Calculated properties

Formula  Symmetry  System  Functional  Result
Mn$_{2}$CoSn  F$\bar{4}$3m, No. 216  pressurized to 20 GPa  PET-OMat-S (machine-learned potential)  volume 12.2 Å³/atom
Ti$_{3}$ZrNb$_{2}$GeSi$_{2}$  Amm2, No. 38  -  PET-MAD-S 1.6 (machine-learned potential)  bulk modulus 148 GPa